the wet-etch step in which aqueous NH₂OH, reacting through its O, breaks the Hf-O bond of Hf(OH)₃-OHf(OH)₃ (cluster model for HfO₂) (3 further explicit waters, etchant at 1 mol/L, a path on which the metal first binds the new group) was studied in PBE0-D3(BJ)/SMD//B3LYP-D4 (remark: this method missed its lab check; the metal has fewer neighbors than in many solids, so may react far more easily than its film; the metal may hold too few waters; ωB97M-V's barriers on metals are below measured ones; forms with a further bridge, which can be much lower, were left out), where its ΔG‡(25 °C, largest rise from reactants or any earlier minimum) equals 46.8 kJ mol⁻¹ and its decadic logarithm of the Eyring–Polanyi rate per bond in s⁻¹ at 25 °C with etchant at 1 mol dm⁻³ equals 4.6.
Within r2SCAN on r2SCAN+rVV10 geometries, a Zr atom (bonded to 4 Cl, and to F of the surface) of intact adsorbed ZrCl4 on (0001) face of beta-Si₃N₄ with surface densities of 6.0 nm⁻² F and 6.0 nm⁻² NH (coverage 0.67 per nm²) (remark: less sure, as electrons probably drifted into a level that the hole pulls down) is found to have a final-state Bader charge of Zr, including the core-hole charge of 2.30 e and a change in adsorbate Bader electron population from the ground state to the core-hole state (overestimates electron transfer) of 0.10.
WO₂(OH)–OWO₂OH + H₃O⁺(aq) (W–O acid hydrolysis, WO₃ cluster model) (2 further explicit waters, etchant at 1 mol/L, hydrolysis) was studied in PBE0-D3(BJ)/SMD//B3LYP-D4 (remark: this method missed its lab check; rough, as its top isn't a saddle; the metal has fewer neighbors than in many solids, so may react far more easily than its film; the metal may hold too few waters; ωB97M-V's barriers on metals are below measured ones; forms with a further bridge, which can be much lower, were left out), where its ΔG‡(25 °C, largest rise from reactants or any earlier minimum) equals 31.6 kJ mol⁻¹ and its decadic logarithm of the Eyring–Polanyi rate per bond in s⁻¹ at 25 °C with etchant at 1 mol dm⁻³ equals 7.3.
A C atom (in C2H5Zn; bonded to 2 H, C and Zn) of the adsorbed product of the step O-H* + ZnEt2 → O-ZnEt* + C2H6 on amorphous HfO₂ bearing 6.7 OH groups per square nanometer (coverage 0.84 per nm²) was studied in r2SCAN ΔSCF on r2SCAN+rVV10 geometries (remark: not checked against measurements; one small patch, and a learned potential made the glass; the product may have lower forms), where its C 1s BE shift from C bonded to 2 H, C and Zn in gaseous ZnEt2 equals -1.09 eV, its ΔE_i for C 1s relative to C bonded to 2 H, C and Zn in gaseous ZnEt2 equals -0.05 eV and its final-state (screening) part of the C 1s shift (relative to C bonded to 2 H, C and Zn in gaseous ZnEt2) equals -1.04 eV.
a Ga dangling bond with As, As, O back bonds plus an extra Cl, near the interface of Al₂O₃ and cation-terminated In₀.₅Ga₀.₅As(001) (0.3 Å into the In0.5Ga0.5As from interface 2, the lower cation-terminated (001) face of In0.5Ga0.5As against Al2O3) was studied in HISS (remark: one site in one model; one charge is only metastable; a lower structure may be missing; the passivant also bonds to other atoms; the same calculation in HSE06 missed its lab check), where its Fermi level position above the In₀.₅Ga₀.₅As VBM where the stable charge state changes between 0 and -2 equals 1.53 eV.
Cl on O's site in amorphous In-Ga oxide (In:Ga = 1:5) (at an O site originally bonded to Ga at 1.87 Å, Ga at 1.89 Å, In at 2.13 Å) was studied in DFT-HSE06 (remark: a learned potential made the glass; not checked against measurements; one site in one model; includes a lasting rearrangement of the glass), where its Fermi level, counted upwards from the conduction band minimum, at which the ion takes two electrons and parts into a neutral O vacancy and a distant ion (charge +1) equals 0.33 eV.
An O atom (of a hydroxyl; neighbours Zn at 2.02 Å (which has 4 O), In at 2.22 Å (6 O), In at 2.28 Å (6 O); H at 0.989 Å; 0.99 Å from the defect) at interstitial H (charge -1; as a hydroxyl; nearest metals Zn at 2.3 Å, Ga at 2.6 Å, In at 2.7 Å, In at 2.7 Å and In at 2.8 Å) in amorphous In-Ga-Zn-O (In:Ga:Zn = 1:2:1) was studied in HSE06 ΔSCF on r2SCAN geometries (remark: a learned potential made the glass; metals trap two of the electrons, and in HSE06 such forms are almost never as stable as charge +1; includes a lasting rearrangement of the glass; without the cell's charged background, about 0.2 eV higher per unit of positive charge), where its core-electron binding energy shift ΔCEBE of O 1s from the O mean in the defect-free film equals 1.22 eV.
polar orthorhombic Hf₀.₅Zr₀.₅O₂ (space group 29) with cation-site Y at 12.5% and compensating O vacancies on 3.12% of the O sublattice ((111) film at +2% biaxial strain, one quasi-random Hf14Zr14Y4O62 cell, uniform polarization reversal with oxygen crossing the cation planes, through Pbcm) was studied in r2SCAN+rVV10 (remark: the polar phase is strongly distorted), where its V_TS per cation equals 34.47 Å³ and its theoretical E_gap (at the transition state) equals 3.7 eV.
Within r2SCAN on HSE06 geometries, Ca on Al's site next to Zr on Al's site in wurtzite AlN (space group P63mc) (charge +1, spin 1/2, about C1 symmetry, nucleus: Zr with 4 N at 1.99 to 2.07 Å, part of the defect, 4.73 Å from the atom with the most spin) is found to have a ⁹¹Zr quadrupole coupling constant C_Q of -25.4 MHz and a site spin magnetisation (Voronoi-cell integration) of 0.000 electrons.
Within r2SCAN on HSE06 geometries, substitutional Al on the Zr site neighboring substitutional N on the O site in ordered Hf₀.₅Zr₀.₅O₂ (space group No. 7) (polar orthorhombic phase, Hf and Zr in alternate (001) planes, charge -1, spin 1/2, on the O site with 1 Hf and 2 Zr at a mean 2.11 Å, about C1 symmetry, nucleus: O with 2 Hf at 2.12 to 2.27 Å and 2 Zr at 2.14 to 2.28 Å, 2.91 Å from the atom with the most spin) (remark: in a test radical the isotropic part was over 25% off the all-electron value) is found to have an isotropic hyperfine parameter a for ¹⁷O of -7.62 MHz and an A_dip(¹⁷O) (A∥ = A_iso + 2A_dip) of -3.36 MHz.
A Zn atom (bonded to 4 O; 3.67 Å from the defect) at an O vacancy (charge +2; the missing O was bonded to 1 Ga and 3 Zn; nearest metals Zn at 2.1 Å, Ga at 2.3 Å, Zn at 2.5 Å, Zn at 2.7 Å and Zn at 2.9 Å) in amorphous Ga-Zn-O with Ga:Zn = 1:2 was studied in DFT-r2SCAN (remark: not checked against measurements; a learned potential made the glass; includes a lasting rearrangement of the glass; without the cell's charged background, about 0.2 eV higher per unit of positive charge; with the core hole its sign may differ), where its Zn 1s binding energy shift in the initial-state approximation, relative to the Zn mean in the pristine film equals 0.49 eV and its initial-state Zn 1s core-level binding energy shift relative to the same atom in the defect-free structure equals 0.22 eV.
the reaction Ni(EtCp)2(g) + Si2H6(g) → NiSi2(s) + 2 cyclo[C(CHCH3)CHCHCHCH](g) + 4 H2(g) was studied in RPBE//rev-vdW-DF2 (remark: this method missed its lab check, putting depositions too far uphill), where its electronic reaction energy ΔE_r equals -0.02 eV, its ΔG at 200 °C with each gas at 1 bar equals -2.71 eV, its ΔG at 300 °C with each gas at 1 bar equals -3.18 eV and its ΔG at 400 °C with each gas at 1 bar equals -3.66 eV.
Within DFT-r2SCAN, tungsten interstitial in amorphous HfO₂ (charge +6, mean over cells' lowest sites) (remark: a learned potential made the glass) is found to have a Q_B(W) of 3.11 e and a net spin moment of 0.0 μ_B.
Within PBEsol (partly with r2SCAN force constants) + T-matrix and Boltzmann transport, substitutional Sn on the Zn site in zinc telluride (neutral, Sn relaxed off the site, like an interstitial beside a vacancy) (remark: the same calculation in r2SCAN missed its lab check) is found to have a critical defect density n_c for a 10% loss of lattice thermal conductivity (LTC) at room temperature of 3.2e+18 cm⁻³ and a critical defect density n_c for a 50% loss of lattice thermal conductivity (LTC) at room temperature of 4.7e+19 cm⁻³.
Within transition-state theory on ωB97M-V//r2SCAN+rVV10, the reaction Si-H* + Si2Cl6 → Si-Si(SiCl3)Cl2* + HCl (ligand exchange on a hydrogen-ended surface; SiCl3 = trichlorosilyl) on Si₀.₅Ge₀.₅(100)-(2×1):H surface (one H per dimer atom) (1.22 nm² cell) (remark: not checked against measurements; one random arrangement of the alloy) is found to have a common logarithm of the rate constant in s⁻¹ for the adsorbed reactant to cross the barrier at 300 °C of -4.5 and a common logarithm of the rate constant in s⁻¹ for the adsorbed reactant to cross the barrier at 400 °C of -1.8.
Within DFT-r2SCAN, Pt on C's site in C (space group Fd-3m) (net spin 0 μB at charge 0 and 1 μB at charge -1, in a metastable form at charge -1) (remark: the spin is unsure; such barriers missed their lab check, and real ones can be far lower) is found to have an E_b (Marcus), electron capture, q = 0 of 1.07 eV.
Substitutional Hg on the Sn site in rutile tin(IV) oxide (space group No. 136) (charge -1, spin 1/2, about C2h symmetry, nucleus: Sn with 6 O at 1.97 to 2.08 Å, 3.22 Å from the atom with the most spin, mean of 2 alike) was studied in PBEsol on HSE06 geometries, where its site spin magnetisation (Voronoi-cell integration) equals 0.000 electrons.
The etch step (*Ge)GeF3 + H2O(g) → *GeH + GeF3(OH)(g) (H2O breaking the last Ge-Ge back bond; once the site has reacted with 2 F2) on Ge(111), with one F on each top Ge atom (1.25 nm² cell) was studied in RPBE//r2SCAN+rVV10 (remark: r2SCAN+rVV10 missed its lab check on barriers; a higher saddle may lie on the way; an adsorbed atom starts beneath the surface; may include the relief of strain in an etched pit; other bonds change too), where its reverse barrier height measured from the adsorbed product state equals 0.82 eV.
zirconium(IV) carbide (space group No. 225) (in shear on (111) along [11-2], other stresses relaxed) was studied in DFT-r2SCAN, where its Cauchy shear stress at 1.4% shear strain equals 2.47 GPa, its Cauchy shear stress at 3.5% shear strain equals 6.25 GPa, its Cauchy shear stress at 7% shear strain equals 12.6 GPa, its Cauchy shear stress at 10.5% shear strain equals 18.8 GPa and its Cauchy shear stress at 14% shear strain equals 24.7 GPa.
An O atom (bonded to 3 In and 1 Ga; 3.59 Å from the defect) at interstitial H (charge +1; as a hydroxyl; nearest metals In at 2.4 Å, In at 2.6 Å, In at 2.6 Å, In at 2.8 Å and In at 2.9 Å) in amorphous In-Ga-O with In:Ga = 3:1 was studied in DFT-r2SCAN (remark: such values missed their lab check; a learned potential made the glass), where its nuclear quadrupole coupling constant C_Q of ¹⁷O equals 1.59 MHz and its EFG asymmetry parameter η equals 0.73.
ferroelectric orthorhombic (Pca2_1) Hf₀.₅Zr₀.₅O₂ with 3.12% uncompensated oxygen vacancies (per O site) (clamped to the polar phase's (001) plane at -2% biaxial strain, in its own lowest orientation, one quasi-random Hf16Zr16O62 cell) was studied in DFT-r2SCAN (remark: not checked against measurements), where its relative energy (polar Pca2_1 film = 0) equals -20.3 meV per formula unit.
an isolated slab with 6 metal-atom layers built from bulk ferroelectric Pca21 Hf₀.₅Zr₀.₅O₂ in the (100) orientation (polar axis c, Hf and Zr in alternate planes, 1×2 cell, bare, doped with 2 Nd for Hf and 1 O vacancy per 51 Å² cell, dopants in the middle layers) was studied in r2SCAN+rVV10 (remark: not checked against measurements; the doped film is only metastable), where its Nd solution energy with hexagonal Nd₂O₃ as source and monoclinic HfO₂ as sink equals 0.740 eV per Nd.
Within ωB97M-V//ωB97X-D3(BJ), the reactant complex of the gas-phase oxidative addition Rh(hfac)(CO) + HI → RhH(hfac)I(CO) (singlet; hfac: hexafluoroacetylacetonate) (remark: not checked against measurements) is found to have a relative enthalpy at 298 K (vs. separated reactants) of -98.3 kJ mol⁻¹.
Within PBEsol + harmonic transition-state theory on rescaled r2SCAN geometries and vibrations, S hopping between interstitial positions in platinum dialuminide (space group No. 225) (at rest S takes a site of Pt and pushes that atom out, under 1 bar of S2, as if the solution stayed dilute and no compound formed) (remark: not checked against measurements; the lowest interstitial has a host atom off its site, which may take a high barrier to reach; in the undisturbed crystal it would dissolve less, bind to vacancies much more strongly and perhaps move faster; beyond the dilute limit, so only a formal value) is found to have a log₁₀ of the permeability Φ (atoms m⁻¹ s⁻¹) at 100 °C of 1.5, a log₁₀ of the permeability Φ (atoms m⁻¹ s⁻¹) at 400 °C of 8.8 and a log₁₀ of the permeability Φ (atoms m⁻¹ s⁻¹) at 800 °C of 12.2.